DFT results

ordered PbSe0.5Te0.5 (100) [I41/amd, no. 141], slab thickness = 15.7 Å by r2SCAN (remark: doubtful) => surface formation energy 0.16 J/m2
YScCu2O4 [P-3m1], S substituting for O (site 2 of 2), 1 in 16 by r2SCAN => lattice parameter along the a axis 3.410 angstrom, length of lattice vector c 11.52 angstrom, average nearest-neighbor distance at the doped site 1.988 angstrom, relative change in volume per atom 3.275 %
Al3Co2Ti3 [P-62m, no. 189] by PBEsol => lowest optical phonon frequency at Γ (imaginary shown as negative) 161.8 1/cm
Ag8Y3 (110) [C2/m, no. 12], slab thickness = 7.6 Å by r2SCAN (remark: doubtful: the cells may differ in a second way, such as a distortion that only some of them made, so their differences needn't come from the stated change) => density of states N(E) averaged over approximately EF ± 0.2 eV 0.589 states/eV per atom
PtTi3Si4 [Pm, no. 6] by optB88-vdW => density of states N(E) averaged over approximately EF ± 0.4 eV 0.609 states/eV per atom
NiNbBaAs2 [I-4m2, no. 119], neutral Ni self-interstitial, 25-atom cell, chemical potentials of the pure elements by MACE-MPA-0 (machine-learned potential) => E_form 0.07 eV
Au3TlO6 [C2/m, no. 12], 2D slab, number of layers: 2 by r2SCAN+D3(BJ) => CBM depth below vacuum 5.12 eV
Al3MoW2N6 [P3m1, no. 156], neutral vacancy on the Al sublattice (site 2 of 3), supercell size: 48 atoms by PBEsol => average outward movement of the atoms coordinating the defect site 0.234 angstrom, largest displacement magnitude among host-lattice atoms 0.626 angstrom